an O vacancy in amorphous In-Ga oxide (In:Ga = 1:1), 180-atom sample no. 1 / DD-PBE0 + transition-state theory with r²SCAN prefactors (remark: a learned potential made the glass; not checked against measurements) / base-10 logarithm of the defect diffusivity in cm²/s at 100 °C, Fermi energy at the conduction band edge, with trapping at charge 0: -23.1 / base-10 logarithm of the defect diffusivity in cm²/s at 200 °C, Fermi energy at the conduction band edge, with trapping at charge 0: -18.5 / base-10 logarithm of the defect diffusivity in cm²/s at 300 °C, Fermi energy at the conduction band edge, with trapping at charge 0: -15.5 / base-10 logarithm of the defect diffusivity in cm²/s at 400 °C, Fermi energy at the conduction band edge, with trapping at charge 0: -13.5
electron-induced loss of a singly charged chlorine cation from gas-phase RuClBr₃ leaving neutral RuBr₃ and 2 free electrons / PBE0-D3(BJ)//ωB97X-D3(BJ) (remark: not checked against measurements) / minimum energy thermochemically required for the reaction at 0 K: 15.50 eV
w-Al₀.₇₅Sc₀.₂₅N with 12.5% Hf and 4.17% compensating vacancies on the cation sublattice, fully relaxed, single Al₂₈Sc₁₂Hf₆N₄₈ SQS / PBEsol (remark: the same calculation in HSE06 missed its lab check) / calculated energy band gap (counting any defect levels): 2.50 eV
Hf_In near the a-HfO₂/a-In₂O₃ interface, z = 3.0 Å into amorphous In₂O₃, with z = 0 at interface 1 / HISS (remark: one site in one model; a metastable level in HSE06; the glass itself may hold the carrier; includes a wider rearrangement of the stack; the same calculation in HSE06 missed its lab check) / (+3/+2) charge transition level above the VBM of amorphous In₂O₃: 1.99 eV
a-Ga₂O₃, Ga atom (bonded to 5 O; to 4 O without the defect; 2.80 Å from the defect) at interstitial H (charge +1; as a hydroxyl; nearest metals Ga at 2.4 Å, Ga at 2.5 Å, Ga at 2.5 Å, Ga at 2.7 Å and Ga at 2.8 Å) / r2SCAN (remark: not checked against measurements; a learned potential made the glass; without the cell's charged background, about 0.2 eV higher per unit of positive charge; with the core hole its sign may differ) / initial-state Ga 1s core-level binding energy shift relative to the Ga average in the defect-free film: 0.03 eV / Ga 1s binding energy shift in the initial-state approximation, relative to the same atom without the defect: 0.17 eV
tantalum monocarbide (TaC) (Fm3̄m, #225), Ag solute, chemical potentials bounded by the elemental phases or spontaneous vacancy formation, competing compounds not considered / PBEsol on r²SCAN geometries (remark: the same calculation in r2SCAN missed its lab check) / activation energy for Ta-vacancy-mediated diffusion at equilibrium under Ta-rich conditions, referenced to the most stable site: 7.89 eV / activation energy for C-vacancy-mediated diffusion at equilibrium under Ta-rich conditions, referenced to the most stable site: 3.57 eV / activation energy for Ta-vacancy-mediated diffusion at equilibrium under C-rich conditions, referenced to the most stable site: 7.46 eV / activation energy for C-vacancy-mediated diffusion at equilibrium under C-rich conditions, referenced to the most stable site: 4.86 eV
clean TiN(100) surface, reaction Mo(PhEt)2 → C16H19Mo* + H* (by C-H scission, on the surface's metal atoms; Mo(PhEt)2 = bis(ethylbenzene)molybdenum) at a full inhibitor layer of butanethiol (bound by BuSH → C4H9S* + ½ H2; 5.6 per nm²), less one molecule per cell,, 1.78 nm² surface unit cell / optB88-vdW//r²SCAN+rVV10 (remark: not checked against measurements; a structure isn't fully relaxed; from a constrained structure, not a true saddle; its electronic state is in doubt; the reference layer relaxed to a lower form) / activation barrier from the adsorbed state: 3.53 eV
one Hf atom on free-standing single-layer 1H-MoS₂ with a lone substitutional Nb on one Mo position / HSE06+rVV10 on r²SCAN+rVV10 geometries (remark: not checked against measurements; a trap on the path costs more to leave; assumes that the spin changes freely) / permeation barrier across the sheet, referenced to the landing site: 2.21 eV
CuAu-I Ga₀.₅Al₀.₅As, Mg-for-Al substitution (Mg_{Al}), chemically ordered alloy / r2SCAN / magnesium Bader net charge at a total defect charge of -1: 1.59 e
aluminium nitride (AlN) (P6₃mc, #186), slip by 1/3[1̄21̄0] on the (101̄0) plane, short-spacing cut, adjacent atomic layers separated by 0.90 Å / r2SCAN (remark: not checked against measurements) / γ_us (normal relaxation only): 4248 mJ/m² / normalized displacement at the GSFE curve maximum, with atoms relaxed only normal to the fault plane: 0.5 / peak restoring shear stress from the GSFE curve, normal-only relaxation: 56.06 GPa
gas-phase reaction Zn(OEt)2 + HF → ZnF(OEt) + EtOH / transition-state theory on ωB97M(2)//PBE0-D3(BJ) (remark: not checked against measurements; the saddle lies below the separated products; the reactants first form a complex; the barrier from the reactants' complex may be much higher) / log10 of the pseudo-first-order rate coefficient (s⁻¹) at 300 °C under 100 Pa of the co-reactant: 6.4 / log10 of the pseudo-first-order rate coefficient (s⁻¹) at 400 °C under 100 Pa of the co-reactant: 5.8
α-trisilicon tetranitride, As interstitial (Asᵢ) / r²SCAN with HSE06 band edges (remark: a lower state may be missing; the host's gap may be too narrow) / (2+/+) level relative to the valence band maximum: 2.14 eV / (2+/+) level's depth below the conduction band minimum: 3.99 eV / (+/0) level relative to the valence band maximum: 2.75 eV / (+/0) level's depth below the conduction band minimum: 3.38 eV / (0/−) level relative to the valence band maximum: 3.54 eV / (0/−) level's depth below the conduction band minimum: 2.59 eV
rutile TiO2 with 2 In for Ti and 1 W for Ti in 8 formula units, lowest arrangement found, stress-free, space group Imm2, the ideal rutile cell's axes a ≤ b, single domain at 0 K and fixed strain / PBEsol (remark: the same calculation in r2SCAN+rVV10 missed its lab check; a very soft mode makes the permittivity uncertain along one axis; the cell is polar, so this may be a frozen ferroelectric's response; undoped rutile TiO2 comes out much too soft) / average static dielectric constant: 166 / static dielectric constant along a: 214 / ε_b(0): 214 / zero-frequency relative permittivity for E ∥ c: 69.9
amorphous Ga-Zn oxide (Ga:Zn = 2:1), Ga atom (bonded to 4 O; 3.69 Å from the defect) at an O vacancy holding one H (charge +1; as H on metal; the missing O was bonded to 3 Ga; nearest metals Ga at 1.8 Å, Ga at 2.0 Å, Ga at 2.3 Å, Ga at 3.3 Å and Zn at 3.4 Å) / LAK on r²SCAN geometries (remark: such values missed their lab check; a learned potential made the glass) / ⁷¹Ga quadrupolar coupling constant C_Q: -10.6 MHz
the gas-phase dissociative electron attachment e⁻ + BCl(OMe) → B(OMe) + Cl⁻ / r²SCAN-D4//ωB97X-D3(BJ) (remark: not checked against measurements) / minimum energy thermochemically required for the reaction at 0 K: -0.04 eV
clean Ru(0001) surface, reaction [C6H15O3Si]* + Ru(EtCp)2 → EtCp* + [C6H15O3Si]Ru(EtCp)* (Ru(EtCp)2 = bis(ethylcyclopentadienyl)ruthenium) at a full inhibitor layer of trimethoxy(propyl)silane (bound by Si(nPr)(OMe)3 → SiC6H15O3* + ½ H2; 1.9 per nm²), 1.57 nm² surface unit cell / rev-vdW-DF2//r²SCAN+rVV10 (remark: not checked against measurements; a higher saddle may lie on the way) / apparent barrier (transition state vs. separated reactants): 3.29 eV / activation barrier from the adsorbed state: 4.04 eV